DFT results

ZrSi2 (Cmcm), +2.25% uniaxial strain along [100], other dimensions held
functional: PBEsol
strain energy E$_{s}$: 6.259 meV per atom
uniaxial stress (tension positive): 5.366 GPa

Ca$_{2}$HfTiO$_{6}$ (I4/m, #87), uniaxial strain ε = +1.6% along [100]
functional: PBEsol
strain energy E$_{s}$: 1.856 meV per atom
uniaxial stress (tension positive): 3.347 GPa

AgCNSe (Pnnm), -1.2% biaxial strain in the (010) plane
functional: SevenNet-l3i5 (machine-learned potential)
strain energy E$_{s}$: 0.432 meV per atom
mean biaxial stress (tension positive): -0.242 GPa

B2 NiMn, uniaxial strain ε = -2% along [001]
functional: HSE06
remark: doubtful
strain energy E$_{s}$: 1.878 meV per atom